With DFT (LDA), we obtain for ordered Mg0.75Zn0.25O in No. 221 (+1% biaxial strain parallel to (001)) an energy relative to the unstrained cell of 1.855 meV/atom and a mean in-plane stress, positive in tension of 3.098 GPa.

With PET-OMat-S (machine-learned potential), we obtain for a two-dimensional structure of ZrVSe2Te2 (+0.8% in-plane biaxial strain) an energy relative to the unstrained cell of 0.893 meV/atom and a mean in-plane stress, positive in tension of 0.452 N/m.

With DFT-r2SCAN, we obtain for cesium platinum iodide (Cs2PtI6) in No. 225 (+0.8% biaxial strain parallel to (111)) an energy relative to the unstrained cell of 0.377 meV/atom and a mean in-plane stress, positive in tension of 0.169 GPa.

Calculations on Hf2VC3 in No. 12 (+2% uniaxial strain parallel to [010]) with PET-OMAD-S (machine-learned potential) yield an energy relative to the unstrained cell of 5.470 meV/atom and a uniaxial stress, positive in tension of 8.005 GPa.

With PET-OMat-S (machine-learned potential), we obtain for TaSi3C4 in No. 8 (+1.5% (100) biaxial strain, out-of-plane dimension fixed) an energy relative to the unstrained cell of 6.263 meV/atom and a mean in-plane stress, positive in tension of 6.045 GPa.

Calculations on Zn4S3O in No. 156 (-2% biaxial strain parallel to (0001)) with DFT-HSE06 (remark: doubtful: it includes the strain energy of another functional's geometry) yield an energy relative to the unstrained cell of 16.15 meV/atom.

Calculations on ordered CdS0.5Se0.375Te0.125 in No. 6 (+1% uniaxial strain parallel to [001]) with MACE-MPA-0+D3(BJ) (machine-learned potential) yield an energy relative to the unstrained cell of 0.411 meV/atom and a uniaxial stress, positive in tension of 0.476 GPa.

Calculations on Ta2TiCo9 in No. 164 (-1.2% uniaxial strain parallel to [0001]) with EAM (force field) yield an energy relative to the unstrained cell of 1.501 meV/atom and a uniaxial stress, positive in tension of -3.200 GPa.

Calculations on Ag2Cu3Se4 in No. 215 (+0.8% biaxial strain parallel to (001)) with SevenNet-l3i5 (machine-learned potential) yield an energy relative to the unstrained cell of 0.183 meV/atom and a mean in-plane stress, positive in tension of 0.169 GPa.

With CHGNet 0.3.0 (machine-learned potential), we obtain for Ga3PAs2 in No. 156 (applied [0001]–[1-100] shear of +1.5%) an energy relative to the unstrained cell of 0.072 meV/atom and a shear stress of 0.072 GPa.

With PBE+D3(BJ), we obtain for TaPt3S6Se2 in No. 10 (-1% biaxial strain parallel to (100)) an energy relative to the unstrained cell of 1.800 meV/atom and a mean in-plane stress, positive in tension of -1.394 GPa.

With RPBE, we obtain for PbCdSeTe in No. 160 (-1% biaxial strain parallel to (0001)) an energy relative to the unstrained cell of 1.150 meV/atom and a mean in-plane stress, positive in tension of -0.618 GPa.

With SevenNet-0 (machine-learned potential), we obtain for L11 CoPt in No. 166 (ε = -4.5% along [0001], all other strain components zero) an energy relative to the unstrained cell of 28.31 meV/atom and a uniaxial stress, positive in tension of -15.03 GPa.

With Buckingham (force field), we obtain for titanium dioxide (TiO2) in No. 152 (+2.4% biaxial strain parallel to (0001)) an energy relative to the unstrained cell of 2.752 meV/atom and a mean in-plane stress, positive in tension of 0.871 GPa.

With DFT-PBE, we obtain for Sr3MgPtO6 in No. 167 (-1.6% uniaxial strain parallel to [1-100]) an energy relative to the unstrained cell of 1.832 meV/atom and a uniaxial stress, positive in tension of -2.476 GPa.

With DFT-r2SCAN, we obtain for wurtzite zinc selenide (+3% biaxial strain parallel to (0001)) an energy relative to the unstrained cell of 15.86 meV/atom and a mean in-plane stress, positive in tension of 3.674 GPa.